Crystal & Space group & System & Theory & Remark & Result \\
\hline
Zn-for-Al substitution at a threefold Al bonded to three N, close to the interface between Si$_{3}$N$_{4}$ and the polar faces of Al$_{0.25}$Ga$_{0.75}$N & - & 0.7 Å into Al$_{0.25}$Ga$_{0.75}$N from its metal-face (0001) plane, which forms interface 1 with Si$_{3}$N$_{4}$ & DFT-r2SCAN & one site in one model; one charge is only metastable; the same calculation in HSE06 missed its lab check & E$_{t}$ − E$_{v}$ (0/-1), Al$_{0.25}$Ga$_{0.75}$N 3.49 eV \\
Ta$_{2}$O$_{5}$ (amorphous) & - & reaction Ta-O + H2S → Ta-SH + H-O of one molecule with one Ta-O bond, lowest value found among bonds of this type & rev-vdW-DF2 on r2SCAN+rVV10 geometries & barely checked against measurements; a learned potential made the glass; probably about 0.2 eV too low, to judge by coupled cluster on molecules; the search is unsure in glasses with a metal; not counting bonds whose product is barely a minimum; the attacked bond doesn't fully break; a higher saddle may lie on the way & energy of the transition state with respect to the separated reactants (free molecule and glass) 0.87 eV \\
amorphous In-Ga-Zn oxide (In:Ga:Zn = 1:1:2) & - & In atom (neighbours O at 2.07, 2.17, 2.40, 2.42 and 2.55 Å; H at 1.73 Å; nearest metal Zn at 3.21 Å; 1.73 Å from the defect) at an O vacancy holding two H (charge 0; as two H on metals; the missing O was bonded to 2 In and 2 Zn; nearest metals Zn at 1.8 Å, In at 2.2 Å, In at 2.4 Å, Zn at 2.6 Å and Ga at 3.3 Å) & HSE06 ΔSCF on r2SCAN geometries & not checked against measurements; a learned potential made the glass & In 3d core-level binding energy shift relative to the In average in the defect-free film 0.08 eV \\
2H-phase MoS$_{2}$ (P63/mmc) with 4.17% Hf-for-Mo substitution (dopant concentration 7.7×10²⁰ cm⁻³) & - & bulk layered material, ordered neutral dopants, lattice constants fixed at pristine r2SCAN+rVV10 values, SOC neglected & r2SCAN on r2SCAN+rVV10 geometries & not checked against measurements; its carriers just fill a band of the ordered array, and might be free in a random alloy & calculated bandgap shift upon doping, measured between the host-like band edges -0.075 eV \\
β-Si$_{3}$N$_{4}$(0001) with 6.0 surface NH$_{2}$ and 6.0 surface NH species per square nanometre & - & reaction N-H* + MnCp2 → N-Mn(C5H5)* + CpH (first ligand exchange), 1.50 nm² slab cell & HSE06-D3(BJ)//r2SCAN+rVV10 & r2SCAN+rVV10 missed its lab check on barriers & barrier height referenced to the adsorbed state 1.33 eV; apparent barrier referenced to separated reactants 0.29 eV; reverse barrier from the adsorbed products 0.33 eV; overall barrier height, largest energy difference between any state and a later, higher one, counting desorption 1.33 eV \\
the gas-phase protolysis Rh(OH)2F4 + H2O → Rh(OH)3F3 + HF & - & - & PBE0-D3(BJ)//ωB97X-D3(BJ) & the same calculation in ωB97M-V missed its lab check on activation energies & activation enthalpy ΔH‡ at 298 K (quartet pathway, relative to isolated reactants) 54.5 kJ/mol \\
tantalum nitride (TaN) & P$\bar{6}$m2, hexagonal & Br interstitial migration, resting state Br_N plus kicked-out N, rate-limiting saddle of three-dimensional migration, CN = 5 N + 5 Ta, off-lattice host N and Ta & DFT-r2SCAN & - & partial charge on bromine from Bader analysis -0.51 e; volume of the Br atom's Bader basin 14.5 Å^3 \\
α-AlF$_{3}$(01$\bar{1}$2), 5c site & - & ligand transfer F* + GeCl4 → Cl* + GeFCl3, which hands Cl to a top Al atom (originally bonded to 5 F), lateral cell area of 1.92 nm² & ωB97M-V//r2SCAN+rVV10 & not checked against measurements; the ligand ends on another atom & ΔE$_{rxn}$ from the most strongly bound state found to the separated products 1.46 eV \\